Computed values

- Sc2ZrRu3 (No. 164): r2SCAN σ_abs/V for a small spherical nanoparticle in water at λ = 400–700 nm 12 μm²/μm³, σ_abs/V for a small spherical nanoparticle in water at λ = 700–1350 nm 9.0 μm²/μm³
- La2YInO (P4/mmm): r2SCAN+rVV10 N(EF) 0.64 per eV per atom